crystal  symmetry  case  functional  remark  top zone-centre optical mode [1/cm]
rhombohedral AlSc2YN4  R-3m  at 3 GPa  DFT (PBEsol)  without LO-TO splitting  673
wurtzite-kesterite ZnCu2SiS4  -  -1% uniaxial strain along [100]  r2SCAN meta-GGA  without LO-TO splitting  516